{"compound": "cubic MgY3N", "space_group": "#221", "system": "+3% (001) biaxial strain, out-of-plane dimension fixed", "method": "DFT-PBEsol", "lowest optical phonon frequency at Γ (imaginary shown as negative) [cm-1]": 116.7}
{"compound": "Ru2ZnP", "space_group": "P4/mmm", "method": "rev-vdW-DF2", "remark": "without LO-TO splitting", "highest-frequency Γ mode without LO–TO splitting [cm-1]": 327}
{"compound": "tetragonal La2NbAsO8", "space_group": "#119", "method": "DFT-r2SCAN", "a-axis length [Å]": 7.504, "c lattice constant [Å]": 6.728, "crystal density [g/cm^3]": 5.029, "average nearest-neighbor distance ⟨d_NN⟩ [Å]": 1.886, "shortest Nb nearest-neighbour distance [Å]": 1.844, "longest Nb bond length in the first coordination shell [Å]": 1.844}
{"compound": "orthorhombic Pb2Sn2Se2STe", "space_group": "#47", "method": "DFT-r2SCAN", "volume [Å^3/atom]": 28.9}